Computed values

With r2SCAN+rVV10, we obtain for tetragonal BiOBr [P4/nmm] a depth of the self-trapped hole's level of 1.21 eV and a hole self-trapping energy of 0.26 eV.

Calculations on Li2MgGeO4 [Pc] with DFT-r2SCAN yield a depth of the self-trapped hole's level of 2.31 eV and a hole self-trapping energy of 0.91 eV.

Calculations on LuBi3O6 [R-3] with DFT-r2SCAN yield a depth of the self-trapped hole's level of 1.21 eV and a hole self-trapping energy of 0.439 eV.

Calculations on AgC3O5N5 [P21/c] with DFT-r2SCAN yield a depth of the self-trapped hole's level of 1.01 eV and a hole self-trapping energy of 0.427 eV.